Simulation summary

| crystal | symmetry | functional | remark | E_mix (ref. ZnGeN2 and ZnSnN2, both Pna21) [meV per atom] |
|---|---|---|---|---|
| ordered ZnSn0.75Ge0.25N2 | #1 | TM | doubtful: it includes the strain energy of another functional's geometry | 8.718 |